{"formula": "α-cristobalite SiO2(101) surface with 4.9 single silanol groups per nm²", "case": "band of the Si-O stretch of O bonded to Ru and Si (one mode per cell) at the reacting site before the step O-Ru(C5H5)* + H2O + H2O → O-Ru(OH)* + CpH + H2O (earlier: RuCp2 binds at O-H and loses Cp as CpH), cell area 1.6 nm²", "xc": "PBEsol", "remark": "such values missed their lab check in r2SCAN+rVV10", "band position (harmonic approximation) [1/cm]": 990}